Ca2PtGe3 in No. 191
functional: r2SCAN
states at Fermi level with spin-orbit coupling: 0.24 per eV per atom

Ir2O5 in No. 15
functional: r2SCAN
states at Fermi level with spin-orbit coupling: 0.44 per eV per atom
cohesive energy with spin-orbit coupling: 4.64 eV/atom

manganese ditelluride in No. 164
functional: r²SCAN+rVV10
states at Fermi level with spin-orbit coupling: 0.39 per eV per atom

AcVGe3 in No. 194
functional: r2SCAN
states at Fermi level with spin-orbit coupling: 0.09 per eV per atom